Simulation summary

* amorphous phase of In-Ga-Zn-O with 3:1:2 cation stoichiometry, O atom (bonded to 2 In and 2 Zn at 2.05 to 2.16 Å), defect-free, quenched sample 7: HSE06 on r²SCAN geometries (remark: such values missed their lab check; a learned potential made the glass) ¹⁷O QCC (C_Q) -3.21 MHz
* a Ga dangling bond (backed by two Sb and one O) near the interface of Al2O3 on Ga-terminated GaSb(001), 0.2 Å into the GaSb from interface 1, the upper cation-terminated (001) face of GaSb against Al2O3, total charge 0, reaction: Ga• + H2 → Ga-H + H: HISS (remark: one path at one site in one model; the released atom ends up bonded, not free; the products have a lower arrangement; not checked against measurements) final-state energy relative to the isolated neutral dangling bond and gas-phase H2 0.53 eV
* amorphous WO3 with 4.1 OH per nm² (a model of tungsten's native oxide), reaction O-H* + MoCl5 → O-MoCl4* + HCl, 1.46 nm² cell: r²SCAN+rVV10 (remark: this method missed its lab check on barriers; a lower path may exist; one patch of a glass that a learned potential made) Ea from the adsorbed state 1.23 eV, ETS − E(separated reactants) -0.20 eV
* F on O's site in amorphous In-Ga oxide (In:Ga = 1:1), charge +1, as a fluoride ion, with F bonded to In at 2.18 Å, In at 2.27 Å, In at 2.30 Å: DFT (r2SCAN) (remark: a learned potential made the glass) harmonic wavenumber of the highest localised defect vibration (host immobilised) 353 1/cm, Bader effective charge of that F -0.80 e
* amorphous phase of In-Ga-Zn-O with 4:1:1 cation stoichiometry, O atom (bonded to 2 Ga and 1 Zn at 1.88 to 1.92 Å), defect-free, quenched sample 3: HSE06 on r²SCAN geometries (remark: such values missed their lab check; a learned potential made the glass) ¹⁷O QCC (C_Q) 3.64 MHz
* aqueous cleavage of the Ga-O bond of [Ga(OH)3-OSi(OH)3]⁻ (a cluster model of a silicate of Ga) by acid hydrolysis with H3O⁺, 3 further explicit waters, etchant at 1 mol/L, hydrolysis: ωB97M-V/C-PCM//B3LYP-D4 (remark: this method missed its lab check; the metal has fewer neighbors than in many solids, so may react far more easily than its film; the metal may hold too few waters; ωB97M-V's barriers on metals are below measured ones; forms with a further bridge, which can be much lower, were left out) Gibbs free energy barrier at 25 °C (largest rise from the reactants or any preceding minimum) 30.4 kJ mol⁻¹, common logarithm of the transition-state theory (TST) rate per bond per second in 1 molar etchant at 25 °C 7.5
* an O vacancy in amorphous In-Zn oxide (In:Zn = 1:2), mean over samples, Fermi level at the conduction band minimum, against ½O2: HISS (remark: a learned potential made the glass; not checked against measurements) E_f + Em (lowest formation energy, long-range migration barrier), q = +2 3.88 eV
* otherwise H-passivated Ge(110) surface, reaction GeCl4(g) → GeCl3* + Cl* (dissociative adsorption) at two bonded surface atoms (bare Ge and bare Ge), 1.36 nm² cell: transition-state theory on r²SCAN+rVV10 (remark: this method missed its lab check on barriers) log10 of the reaction rate per free site in s⁻¹ from the gas at 1 Torr and 300 °C 1.8, log10 of the reaction rate per free site in s⁻¹ from the gas at 1 Torr and 400 °C 1.7, log10 of the reaction rate per free site in s⁻¹ from the gas at 1 Torr and 500 °C 1.7, log10 of the rate constant in s⁻¹ from the adsorbed state at 300 °C 9.9, log10 of the rate constant in s⁻¹ from the adsorbed state at 400 °C 10.2, log10 of the rate constant in s⁻¹ from the adsorbed state at 500 °C 10.5
* otherwise clean GaN(10-10) surface, reaction C2H5* + H* → C2H6(g) (recombinative desorption) at two bonded surface atoms (Ga-C2H5 and N-H), 1.32 nm² cell: r²SCAN+rVV10 (remark: not checked against measurements) reaction energy including product desorption 1.75 eV, E_rxn, adsorbed final state, no desorption 1.33 eV, energy required to desorb the gaseous product 0.41 eV
* conversion of adsorbed N2H4 and adsorbed bromine into adsorbed NH2NH and adsorbed HBr on N/Ti-terminated TiN(100): harmonic transition-state theory on RPBE//rev-vdW-DF2 (remark: freeing the products takes more than this barrier; a lower minimum lies just before the saddle; only an estimate, as no saddle converged; a reactant or product has no intact minimum) log10(kf/s⁻¹) at 200 °C, per site at unit coverages -0.3, log10(kf/s⁻¹) at 300 °C, per site at unit coverages 2.2, log10(kf/s⁻¹) at 400 °C, per site at unit coverages 4.0
* bare α-Al2O3(0001), N atom (bonded to N) of intact adsorbed N2, coverage 0.73 per nm²: r²SCAN+rVV10 d(N–N) 1.09 Å, height z (z = 0 at the top heavy atom of the adsorbate-free surface) 3.4 Å
* tetragonal (P42/nmc) ZrO2 with Gd on 6.25% of the cation sites and Ta on 6.25% of the cation sites, stress-free, one quasi-random Zr28Gd2Ta2O64 cell: r²SCAN+rVV10 effective coordination of Gd atoms 7.8, mean interatomic distance from Gd to its bonded neighbors 2.337 Å, effective coordination of Zr atoms 6.6, mean interatomic distance from Zr to its bonded neighbors 2.153 Å, effective coordination of Ta atoms 4.8, mean interatomic distance from Ta to its bonded neighbors 1.956 Å
* alpha-quartz SiO2 in P3221, Al on Si's site next to N on O's site, charge 0, spin 1, about C1 symmetry, nucleus: O with 2 Si at 1.59 to 1.62 Å, 2.61 Å from the atom with the most spin: hybrid DFT (HSE06) smallest-magnitude principal value of the ¹⁷O hyperfine tensor -5.64 MHz, ¹⁷O A-tensor eigenvalue of intermediate magnitude -6.71 MHz, largest-magnitude principal value of the ¹⁷O hyperfine tensor -14.5 MHz, core spin-polarisation contribution to A_iso(¹⁷O) 2.34 MHz
* initially clean monoclinic HfO2(-111) with 5.3 HCl per nm² adsorbed, removal of one surface atom as H2O(g), 1.31 nm² cell: HSE06//r²SCAN+rVV10 (remark: not checked against measurements; a rebuilt layer, which a real surface needn't reach; an upper bound) minimum removal energy over the sites sampled, any ligands coming from the surface 0.97 eV
* rutile MgF2 in P42/mnm, Sb on Mg's site: DD-RSH-CAM (remark: the host's gap may be too wide) ε(+/3+) − Ev 5.76 eV, Ec − ε(+/3+) 8.44 eV, ε(0/+) − Ev 9.81 eV, donor ionization energy (0/+) 4.39 eV, acceptor ionization energy (-/0) 10.97 eV, Ec − ε(-/0) 3.24 eV
* low-density a-InGaZnO4 model with ρ = 5.24 g·cm⁻³, O atom (bonded to 1 In, 1 Ga and 1 Zn; 3.22 Å from the defect) at an O vacancy (charge +2; the missing O was bonded to 2 Ga and 1 Zn; nearest metals Ga at 2.3 Å, Ga at 2.8 Å, Zn at 3.4 Å and In at 4.0 Å): DFT (r2SCAN) (remark: not checked against measurements; a learned potential made the glass; without the cell's charged background, about 0.2 eV higher per unit of positive charge; with the core hole its sign may differ) initial-state O 1s core-level shift (CLS) from the mean O binding energy in the defect-free film 0.39 eV, initial-state O 1s core-level shift (CLS) from the same atom's binding energy in the pristine structure 0.58 eV